Task: estimate the ωB97M-V//PBE0-D3(BJ) result for the gas-phase reaction Ge(CH2Ph)Cl3 → GeCl3 + CH2Ph.
Answer: DH_298 (bond dissociation enthalpy) 275.2 kJ mol⁻¹, free energy change ΔG for the reaction at 298 K, 1 bar 220 kJ mol⁻¹, free energy change ΔG for the reaction at 500 K, 1 bar 179 kJ mol⁻¹ and free energy change ΔG for the reaction at 700 K, 1 bar 138 kJ mol⁻¹

Q: What does DFT (r2SCAN) give for an O atom (bonded to 1 Ga and 3 Zn; to 1 Ga and 2 Zn without the defect; 3.69 Å from the defect) at an O vacancy holding one H (charge +1; as H on metal; the missing O was bonded to 1 In and 3 Zn; nearest metals Zn at 2.0 Å, In at 2.1 Å, Zn at 2.4 Å, Zn at 2.5 Å and Zn at 3.4 Å) in amorphous In-Ga-Zn oxide (In:Ga:Zn = 3:1:2) (remark: not checked against measurements; a learned potential made the glass; without the cell's charged background, about 0.2 eV higher per unit of positive charge; with the core hole its sign may differ)?
A: The initial-state O 1s binding energy relative to the average for oxygen in the defect-free film is 0.56 eV and the initial-state O 1s core-level binding energy shift relative to the same atom in the defect-free structure is 0.43 eV.